First-principles data

HSE06 run on SrMg2PAs (P3m1) finished: heat of formation = -1.09 eV per atom